Simulation summary

Within B2GP-PLYP-D3(BJ)//ωB97X-D3(BJ), the gas-phase dissociative ionization e⁻ + ZrCp(NMe2) → ZrCp⁺ + NMe2 + 2 e⁻ (remark: not checked against measurements) is found to have a reaction threshold energy from thermochemistry at 0 K of 9.34 eV.
Within rev-vdW-DF2, SiH3SiH2 adsorbed on Mo(110) precovered with 8.9 Cl per nm² (1.12 nm² cell) (remark: an adsorbed state may be short-lived) is found to have a nearest-neighbour Si_ads–Mo_surf distance of 2.52 Å, a nearest-neighbour H_ads–Mo_surf distance of 1.86 Å, a largest Si-H bond length inside the adsorbate of 1.66 Å and an intra-adsorbate Si–Si bond length of 2.35 Å.